Compound & Space group & System & Functional & Result \\
\hline
ZrNb5C4 & C2/m & (100) surface & DFT-LDA & surface energy per unit area 2.4 J/m2 \\
tetragonal Sc$_5$Mo$_2$ & I4/mmm, No. 139 & - & DFT (PBEsol) & bulk modulus B$_0$ 78 GPa \\